First-principles data

TiRu2Pt2Al3 (P4mm) | SOGGA (remark: doubtful: it includes the strain energy of another functional's geometry) | ΔHf: -0.9 eV atom⁻¹
Pt7Cu4 (P-1) | PET-OMAD-S (machine-learned potential) | ΔHf: -0.1 eV atom⁻¹
trigonal Sr2Ni3 (P-3m1) | GGA-PBEsol | ΔHf: -0.1 eV atom⁻¹
In3GaTeS3 (Pm) | DFT-LDA (remark: doubtful: it includes the strain energy of another functional's geometry) | ΔHf: -0.5 eV atom⁻¹
rhombohedral Mg3Ga (R-3m) | MS-B86bl (remark: doubtful: it includes the strain energy of another functional's geometry) | ΔHf: -0.1 eV atom⁻¹
Hf3ZrTi4Ge4 (Amm2) | SG4 (remark: doubtful: it includes the strain energy of another functional's geometry) | ΔHf: -0.8 eV atom⁻¹
MgGaAlSe2S2 (C2) | DFT-LDA | ΔHf: -1.0 eV atom⁻¹
monoclinic RaCoN3 (C2/m) | r2SCAN meta-GGA | ΔHf: -0.3 eV atom⁻¹
rhombohedral HgAl2SnO6 (R-3) | HSE06 hybrid DFT | ΔHf: -2.0 eV atom⁻¹
orthorhombic Nb4VRu3 (Cmmm) | r2SCAN meta-GGA | ΔHf: -0.3 eV atom⁻¹
monoclinic Sc3BiSe4TeS (Cm) | r2SCAN+rVV10 | ΔHf: -1.5 eV atom⁻¹
rhombohedral NaSr3PbB3N6 (R-3m) | PET-OMAD-S (machine-learned potential) | ΔHf: -0.9 eV atom⁻¹
triclinic As2SO (P-1) | r2SCAN+D3(BJ) | ΔHf: -0.4 eV atom⁻¹
rhombohedral Ga2Al2NP3 (R3m) | SevenNet-0+D3(BJ) (machine-learned potential) | ΔHf: -0.5 eV atom⁻¹
FeCo7 (P-6m2) | r2SCAN meta-GGA | ΔHf: 0.0 eV atom⁻¹
orthorhombic Hf4TiW (Amm2) | r2SCAN meta-GGA | ΔHf: 0.1 eV atom⁻¹
PdNiIn2 (Fm-3m) | TM (remark: doubtful: it includes the strain energy of another functional's geometry) | ΔHf: -0.4 eV atom⁻¹
tetragonal Sr3YZn4 (P4/mmm) | r2SCAN+D3(BJ)-ATM | ΔHf: -0.2 eV atom⁻¹
monoclinic In3GaAl4As8 (Pm) | MACE-MPA-0 (machine-learned potential) | ΔHf: -0.4 eV atom⁻¹
RuCo4Rh4 (Cm) | r2SCAN meta-GGA (remark: doubtful: it includes the strain energy of another functional's geometry) | ΔHf: 0.1 eV atom⁻¹
CsRbAg2Br6 (I-4m2) | BEEF-vdW | ΔHf: -1.1 eV atom⁻¹
hexagonal Ru3Ir (P6_3/mmc) | HSE06 hybrid DFT (remark: doubtful: it includes the strain energy of another functional's geometry) | ΔHf: 0.0 eV atom⁻¹
Nb5Te4 (I4/m) | MS1 (remark: doubtful: it includes the strain energy of another functional's geometry) | ΔHf: -0.4 eV atom⁻¹
CaPdP (Pmc21) | r2SCAN meta-GGA | ΔHf: -1.1 eV atom⁻¹
hexagonal SrMgAl4 (P6/mmm) | PET-MAD-S 1.6 (machine-learned potential) | ΔHf: -0.2 eV atom⁻¹
Ir21AlCd2 (Immm) | HSE06 hybrid DFT (remark: doubtful: it includes the strain energy of another functional's geometry) | ΔHf: 0.0 eV atom⁻¹
rhombohedral Mo4C3 (R3m) | r2SCAN meta-GGA | ΔHf: 0.0 eV atom⁻¹
cubic HfCrRuAl (F-43m) | GGA-PBEsol | ΔHf: -0.4 eV atom⁻¹
orthorhombic Ba2In (Pnma) | r2SCAN meta-GGA | ΔHf: -0.4 eV atom⁻¹
monoclinic CdSnGe2O6 (C2/c) | SevenNet-l3i5 (machine-learned potential) | ΔHf: -1.4 eV atom⁻¹
orthorhombic ScLuS3 (Pnma) | PET-OMAD-S (machine-learned potential) | ΔHf: -1.8 eV atom⁻¹
tetragonal MgYScPd3 (I4/mmm) | WC | ΔHf: -0.8 eV atom⁻¹